Task: estimate the HSE06 result for a Si vacancy with added H near the interface of SiO₂ on the polar faces of 4H-SiC (0.7 Å deep in 4H-SiC, interface 1, Si-face (0001) 4H-SiC/SiO₂) (remark: one site in one model; a metastable level; includes a wider rearrangement of the stack; a broken-symmetry spin state; this method missed its lab check).
Answer: thermodynamic transition level ε(+1/0) relative to the 4H-SiC valence band maximum 0.57 eV